Simulation summary

K<sub>3</sub>AlF<sub>6</sub> (Fm-3m, No. 225), +1% (001) biaxial strain | HSE06 | density: 2.632 g/cm³ | mean distance to the nearest neighbour: 2.136 Å | shortest distance from F to its first shell of neighbours: 1.809 Å | longest distance from F to its first shell of neighbours: 1.821 Å | strain normal to the (001) plane: -0.339 %
La<sub>4</sub>PdO<sub>8</sub> (Cmmm, No. 65) | r2SCAN | density: 7.051 g/cm³ | mean distance to the nearest neighbour: 2.137 Å | lattice constant a: 5.458 Å | lattice constant b: 12.68 Å | lattice constant c: 5.376 Å | mean distance from the Pd site to its 6 nearest neighbours: 1.993 Å